formula  case  functional  remark  segregation energy from a substitutional site in bulk NiAl (negative if bound) [eV]
substitutional Si at the Ni site of the Σ5 (310)[001] symmetric tilt grain boundary in CsCl-type NiAl  on a Ni site at a distance of 0.2 Å from the grain boundary plane, 1 solute atom per 0.78 nm² of boundary  r2SCAN  not checked against measurements; the solute relaxes over 1 Å off that site  -1.57